Calculated properties

HSE06 with spin–orbit coupling gives conduction-band electrons in SrSi2O5 (space group Cmce, No. 64) a 300 K Seebeck coefficient when doped to 1e+18 carriers per cubic centimeter of -387 uV/K, a 300 K Seebeck coefficient when doped to 1e+19 carriers per cubic centimeter of -198 uV/K and a 300 K Seebeck coefficient when doped to 1e+20 carriers per cubic centimeter of -66 uV/K.
r2SCAN with spin–orbit coupling gives conduction-band electrons in LaMgAuP2 (space group P3m1, No. 156) (remark: The undoped crystal's own electrons and holes change the coefficient by 10 μV/K or more up to 10¹⁸ per cm³ at 600 K and up to 10¹⁹ at 900 K, and the second set's often at heavier doping and lower temperature too. Those values hang on the gap, and on giving electrons and holes the same relaxation time. r2SCAN usually makes a gap too narrow. HSE06 gives these bands a gap of 0.81 eV) a 300 K Seebeck coefficient when doped to 1e+18 carriers per cubic centimeter of -552 uV/K, a 300 K Seebeck coefficient when doped to 1e+19 carriers per cubic centimeter of -355 uV/K, a 300 K Seebeck coefficient when doped to 1e+20 carriers per cubic centimeter of -166 uV/K and a 300 K Seebeck coefficient when doped to 1e+21 carriers per cubic centimeter of -43 uV/K.
r2SCAN with spin–orbit coupling gives hole transport in SiNF (space group Pmn21, No. 31) a 300 K Seebeck coefficient when doped to 1e+18 carriers per cubic centimeter of 602 uV/K, a 300 K Seebeck coefficient when doped to 1e+19 carriers per cubic centimeter of 405 uV/K, a 300 K Seebeck coefficient when doped to 1e+20 carriers per cubic centimeter of 215 uV/K and a 300 K Seebeck coefficient when doped to 1e+21 carriers per cubic centimeter of 76 uV/K.
r2SCAN with spin–orbit coupling gives conduction-band electrons in Cu2GeSe3 (space group Cc, No. 9) (remark: The undoped crystal's own electrons and holes change the coefficient by 10 μV/K or more up to 10¹⁸ per cm³ at 300 K, up to 10²⁰ at 600 K and up to 10²⁰ at 900 K, and the second set's often at heavier doping and lower temperature too. Those values hang on the gap, and on giving electrons and holes the same relaxation time. r2SCAN usually makes a gap too narrow. HSE06 gives these bands a gap of 0.42 eV) a 300 K Seebeck coefficient when doped to 1e+18 carriers per cubic centimeter of -84 uV/K, a 300 K Seebeck coefficient when doped to 1e+19 carriers per cubic centimeter of -139 uV/K, a 300 K Seebeck coefficient when doped to 1e+20 carriers per cubic centimeter of -86 uV/K and a 300 K Seebeck coefficient when doped to 1e+21 carriers per cubic centimeter of -35 uV/K.
r2SCAN with spin–orbit coupling gives conduction-band electrons in ReP3 (space group Pnma, No. 62) (remark: The undoped crystal's own electrons and holes change the coefficient by 10 μV/K or more up to 10¹⁹ per cm³ at 300 K, up to 10²⁰ at 600 K and up to 10²⁰ at 900 K, and the second set's often at heavier doping and lower temperature too. Those values hang on the gap, and on giving electrons and holes the same relaxation time. r2SCAN usually makes a gap too narrow. HSE06 gives these bands a gap of 0.39 eV) a 300 K Seebeck coefficient when doped to 1e+18 carriers per cubic centimeter of -127 uV/K, a 300 K Seebeck coefficient when doped to 1e+19 carriers per cubic centimeter of -301 uV/K, a 300 K Seebeck coefficient when doped to 1e+20 carriers per cubic centimeter of -187 uV/K and a 300 K Seebeck coefficient when doped to 1e+21 carriers per cubic centimeter of -93 uV/K.
r2SCAN with spin–orbit coupling predicts that hole transport in BaAu2SiSe3S (space group P1, No. 1) (remark: The undoped crystal's own electrons and holes change the coefficient by 10 μV/K or more up to 10¹⁸ per cm³ at 900 K, and the second set's often at heavier doping and lower temperature too. Those values hang on the gap, and on giving electrons and holes the same relaxation time. r2SCAN usually makes a gap too narrow. HSE06 gives these bands a gap of 1.41 eV) has a 300 K Seebeck coefficient when doped to 1e+18 carriers per cubic centimeter of 422 uV/K, a 300 K Seebeck coefficient when doped to 1e+19 carriers per cubic centimeter of 228 uV/K and a 300 K Seebeck coefficient when doped to 1e+20 carriers per cubic centimeter of 74 uV/K.
r2SCAN with spin–orbit coupling predicts that electrons in LaY3O6 (space group Ia-3) has a 300 K Seebeck coefficient when doped to 1e+18 carriers per cubic centimeter of -425 uV/K, a 300 K Seebeck coefficient when doped to 1e+19 carriers per cubic centimeter of -236 uV/K, a 300 K Seebeck coefficient when doped to 1e+20 carriers per cubic centimeter of -109 uV/K and a 300 K Seebeck coefficient when doped to 1e+21 carriers per cubic centimeter of -57 uV/K.
HSE06 with spin–orbit coupling predicts that conduction-band electrons in Sr2CaSe3 (space group P-3m1, No. 164) has a 300 K Seebeck coefficient when doped to 1e+18 carriers per cubic centimeter of -487 uV/K, a 300 K Seebeck coefficient when doped to 1e+19 carriers per cubic centimeter of -292 uV/K, a 300 K Seebeck coefficient when doped to 1e+20 carriers per cubic centimeter of -118 uV/K and a 300 K Seebeck coefficient when doped to 1e+21 carriers per cubic centimeter of -30 uV/K.
r2SCAN with spin–orbit coupling gives conduction-band electrons in high-temperature Ba3Y(BO3)3 a 300 K Seebeck coefficient when doped to 1e+18 carriers per cubic centimeter of -618 uV/K, a 300 K Seebeck coefficient when doped to 1e+19 carriers per cubic centimeter of -420 uV/K, a 300 K Seebeck coefficient when doped to 1e+20 carriers per cubic centimeter of -229 uV/K and a 300 K Seebeck coefficient when doped to 1e+21 carriers per cubic centimeter of -75 uV/K.
HSE06 with spin–orbit coupling predicts that holes in SrCaAs2 (space group P-62m) has a 300 K Seebeck coefficient when doped to 1e+18 carriers per cubic centimeter of 406 uV/K, a 300 K Seebeck coefficient when doped to 1e+19 carriers per cubic centimeter of 216 uV/K, a 300 K Seebeck coefficient when doped to 1e+20 carriers per cubic centimeter of 75 uV/K and a 300 K Seebeck coefficient when doped to 1e+21 carriers per cubic centimeter of 30 uV/K.
HSE06 with spin–orbit coupling predicts that conduction-band electrons in SrLuCuS3 (space group Cmcm, No. 63) has a 300 K Seebeck coefficient when doped to 1e+18 carriers per cubic centimeter of -423 uV/K, a 300 K Seebeck coefficient when doped to 1e+19 carriers per cubic centimeter of -231 uV/K and a 300 K Seebeck coefficient when doped to 1e+20 carriers per cubic centimeter of -78 uV/K.
HSE06 with spin–orbit coupling predicts that holes in YAgO2 (space group P63/mmc) has a 300 K Seebeck coefficient when doped to 1e+18 carriers per cubic centimeter of 800 uV/K, a 300 K Seebeck coefficient when doped to 1e+19 carriers per cubic centimeter of 602 uV/K, a 300 K Seebeck coefficient when doped to 1e+20 carriers per cubic centimeter of 403 uV/K and a 300 K Seebeck coefficient when doped to 1e+21 carriers per cubic centimeter of 203 uV/K.
r2SCAN with spin–orbit coupling predicts that holes in Ag2GaAlTe4 (space group I-4) has a 300 K Seebeck coefficient when doped to 1e+18 carriers per cubic centimeter of 394 uV/K, a 300 K Seebeck coefficient when doped to 1e+19 carriers per cubic centimeter of 217 uV/K, a 300 K Seebeck coefficient when doped to 1e+20 carriers per cubic centimeter of 104 uV/K and a 300 K Seebeck coefficient when doped to 1e+21 carriers per cubic centimeter of 37 uV/K.
r2SCAN with spin–orbit coupling predicts that hole transport in ZnBeS2 (space group P-4m2, No. 115) has a 300 K Seebeck coefficient when doped to 1e+18 carriers per cubic centimeter of 528 uV/K, a 300 K Seebeck coefficient when doped to 1e+19 carriers per cubic centimeter of 334 uV/K, a 300 K Seebeck coefficient when doped to 1e+20 carriers per cubic centimeter of 158 uV/K and a 300 K Seebeck coefficient when doped to 1e+21 carriers per cubic centimeter of 54 uV/K.
HSE06 with spin–orbit coupling predicts that hole transport in MgBe2N2 (space group P-3m1, No. 164) has a 300 K Seebeck coefficient when doped to 1e+18 carriers per cubic centimeter of 597 uV/K, a 300 K Seebeck coefficient when doped to 1e+19 carriers per cubic centimeter of 400 uV/K, a 300 K Seebeck coefficient when doped to 1e+20 carriers per cubic centimeter of 210 uV/K and a 300 K Seebeck coefficient when doped to 1e+21 carriers per cubic centimeter of 63 uV/K.
r2SCAN with spin–orbit coupling predicts that conduction-band electrons in CaMg2P2 (space group P-3m1, No. 164) has a 300 K Seebeck coefficient when doped to 1e+18 carriers per cubic centimeter of -553 uV/K, a 300 K Seebeck coefficient when doped to 1e+19 carriers per cubic centimeter of -356 uV/K, a 300 K Seebeck coefficient when doped to 1e+20 carriers per cubic centimeter of -170 uV/K and a 300 K Seebeck coefficient when doped to 1e+21 carriers per cubic centimeter of -43 uV/K.
HSE06 with spin–orbit coupling gives hole transport in monoclinic RbH2PO4 (space group P21/m, No. 11) (remark: The holes are so heavy that they may hop rather than move in bands, which the calculation assumes) a 300 K Seebeck coefficient when doped to 1e+18 carriers per cubic centimeter of 707 uV/K, a 300 K Seebeck coefficient when doped to 1e+19 carriers per cubic centimeter of 508 uV/K, a 300 K Seebeck coefficient when doped to 1e+20 carriers per cubic centimeter of 312 uV/K and a 300 K Seebeck coefficient when doped to 1e+21 carriers per cubic centimeter of 128 uV/K.
r2SCAN with spin–orbit coupling gives conduction-band electrons in RbAsF6 (space group R-3, No. 148) a 300 K Seebeck coefficient when doped to 1e+18 carriers per cubic centimeter of -477 uV/K, a 300 K Seebeck coefficient when doped to 1e+19 carriers per cubic centimeter of -282 uV/K, a 300 K Seebeck coefficient when doped to 1e+20 carriers per cubic centimeter of -112 uV/K and a 300 K Seebeck coefficient when doped to 1e+21 carriers per cubic centimeter of -28 uV/K.
HSE06 with spin–orbit coupling gives conduction-band electrons in SrAgTeF (space group P4/nmm, No. 129) a 300 K Seebeck coefficient when doped to 1e+18 carriers per cubic centimeter of -316 uV/K, a 300 K Seebeck coefficient when doped to 1e+19 carriers per cubic centimeter of -139 uV/K and a 300 K Seebeck coefficient when doped to 1e+20 carriers per cubic centimeter of -38 uV/K.
r2SCAN with spin–orbit coupling gives conduction-band electrons in ErNbO4 (space group C2/c, No. 15) a 300 K Seebeck coefficient when doped to 1e+18 carriers per cubic centimeter of -659 uV/K, a 300 K Seebeck coefficient when doped to 1e+19 carriers per cubic centimeter of -461 uV/K, a 300 K Seebeck coefficient when doped to 1e+20 carriers per cubic centimeter of -269 uV/K and a 300 K Seebeck coefficient when doped to 1e+21 carriers per cubic centimeter of -121 uV/K.
r2SCAN with spin–orbit coupling gives hole transport in Rb3AlO3 (space group C2/m, No. 12) (remark: The holes are so heavy that they may hop rather than move in bands, which the calculation assumes) a 300 K Seebeck coefficient when doped to 1e+18 carriers per cubic centimeter of 763 uV/K, a 300 K Seebeck coefficient when doped to 1e+19 carriers per cubic centimeter of 564 uV/K, a 300 K Seebeck coefficient when doped to 1e+20 carriers per cubic centimeter of 368 uV/K and a 300 K Seebeck coefficient when doped to 1e+21 carriers per cubic centimeter of 185 uV/K.
HSE06 with spin–orbit coupling predicts that hole transport in Al(OH)3 (space group P212121, No. 19) (remark: The holes are so heavy that they may hop rather than move in bands, which the calculation assumes) has a 300 K Seebeck coefficient when doped to 1e+18 carriers per cubic centimeter of 798 uV/K, a 300 K Seebeck coefficient when doped to 1e+19 carriers per cubic centimeter of 600 uV/K, a 300 K Seebeck coefficient when doped to 1e+20 carriers per cubic centimeter of 403 uV/K and a 300 K Seebeck coefficient when doped to 1e+21 carriers per cubic centimeter of 215 uV/K.
HSE06 with spin–orbit coupling gives hole transport in Ba3SrTa2O9 (space group P-3m1, No. 164) a 300 K Seebeck coefficient when doped to 1e+18 carriers per cubic centimeter of 764 uV/K, a 300 K Seebeck coefficient when doped to 1e+19 carriers per cubic centimeter of 566 uV/K, a 300 K Seebeck coefficient when doped to 1e+20 carriers per cubic centimeter of 368 uV/K and a 300 K Seebeck coefficient when doped to 1e+21 carriers per cubic centimeter of 176 uV/K.
r2SCAN with spin–orbit coupling predicts that hole transport in HgCd2Te3 (space group Cmc21, No. 36) (remark: The undoped crystal's own electrons and holes change the coefficient by 10 μV/K or more up to 10¹⁸ per cm³ at 600 K and up to 10¹⁹ at 900 K, and the second set's often at heavier doping and lower temperature too. Those values, of which some even have their sign reversed, hang on the gap, and on giving electrons and holes the same relaxation time. r2SCAN usually makes a gap too narrow. HSE06 gives these bands a gap of 0.76 eV) has a 300 K Seebeck coefficient when doped to 1e+18 carriers per cubic centimeter of 428 uV/K, a 300 K Seebeck coefficient when doped to 1e+19 carriers per cubic centimeter of 248 uV/K, a 300 K Seebeck coefficient when doped to 1e+20 carriers per cubic centimeter of 108 uV/K and a 300 K Seebeck coefficient when doped to 1e+21 carriers per cubic centimeter of 28 uV/K.